Simulation summary

According to EV93, Cu2SiSe4 (space group I-42m) has an electronic density of states near the Fermi level (within about 0.4 eV) of 0.718 states/eV per atom.
According to DFT (PBEsol), Ir substituting for Co (14-fold site) in Y2Co17 (space group R-3m) (1 in 34) has an electronic density of states near the Fermi level (within about 0.4 eV) of 1.151 states/eV per atom, an electron spin polarization in an energy window around EF of -60.57 %, a total spin magnetic moment of the cell of 49.51 μB and a highest spin moment of any atom of 1.686 μB.